gas-phase dissociative ionization e⁻ + Ge(OH)(OiPr) → Ge(OH)⁺ + OiPr + 2 e⁻; r2SCAN-D4//ωB97X-D3(BJ) (remark: not checked against measurements); minimum energy thermochemically required for the reaction at 0 K 10.88 eV
the gas-phase dissociative electron attachment e⁻ + SeCl(NH2) → Se(NH2) + Cl⁻; CCSD(T)//ωB97X-D3(BJ) (remark: not checked against measurements); minimum energy thermochemically required for the reaction at 0 K -0.98 eV
gas-phase ion-pair formation e⁻ + Ir(CO)(PMe3) → Ir(PMe3)⁻ + CO⁺ + e⁻; ωB97M-V//ωB97X-D3(BJ) (remark: not checked against measurements; includes a large, rough spin-orbit shift; a ground state's spin is unsure); minimum energy thermochemically required for the reaction at 0 K 16.62 eV
gas-phase electron–BCl(NH3) collision process yielding the B(NH3)⁺ fragment ion, a neutral Cl atom and 2 free electrons; r2SCAN-D4//ωB97X-D3(BJ) (remark: not checked against measurements); minimum energy thermochemically required for the reaction at 0 K 11.05 eV
the gas-phase dissociative ionization e⁻ + HfCl3(OH) → HfCl3 + OH⁺ + 2 e⁻; PBE0-D3(BJ)//ωB97X-D3(BJ) (remark: not checked against measurements); minimum energy thermochemically required for the reaction at 0 K 18.58 eV
gas-phase dissociative ionization e⁻ + GaCl2(StBu) → GaCl2 + StBu⁺ (rearranged) + 2 e⁻; B2GP-PLYP-D3(BJ)//ωB97X-D3(BJ) (remark: not checked against measurements); minimum energy thermochemically required for the reaction at 0 K 9.74 eV
gas-phase ion-pair formation e⁻ + SnMe3(NCO) → SnMe2(NCO)⁺ + CH3⁻ + e⁻; r2SCAN-D4//ωB97X-D3(BJ) (remark: not checked against measurements); minimum energy thermochemically required for the reaction at 0 K 9.81 eV
dissociative electron attachment to gas-phase CF3CF=CH2 forming CF3CCH2⁻ + F, parent molecule: 2,3,3,3-tetrafluoropropene; ωB97M-V//ωB97X-D3(BJ) (remark: not checked against measurements); minimum energy thermochemically required for the reaction at 0 K 3.37 eV
gas-phase electron–MoOF3 collision process yielding the MoOF2⁺ fragment ion, a neutral F atom and 2 free electrons; r2SCAN-D4//ωB97X-D3(BJ) (remark: not checked against measurements); minimum energy thermochemically required for the reaction at 0 K 14.18 eV
Br⁻ production by DEA to gas-phase SbClBr2 with SbClBr as the neutral fragment; r2SCAN-D4//ωB97X-D3(BJ) (remark: not checked against measurements); minimum energy thermochemically required for the reaction at 0 K -0.50 eV
reaction Co(SiH3)(CO)2(g) + e⁻ → Co(CO)2⁺(g) + SiH3⁻(g) + e⁻; CCSD(T)//ωB97X-D3(BJ) (remark: not checked against measurements; a ground state's spin is unsure); minimum energy thermochemically required for the reaction at 0 K 7.48 eV
the gas-phase dissociative electron attachment e⁻ + RuF2Cl → RuFCl⁻ + F; B2GP-PLYP-D3(BJ)//ωB97X-D3(BJ) (remark: not checked against measurements); minimum energy thermochemically required for the reaction at 0 K 1.00 eV